DFT results

Task: estimate the SCAN result for the (001) surface of BaAg2HfSe4 [I222] (12.8 Å film).
Answer: computed smallest direct gap 1.485 eV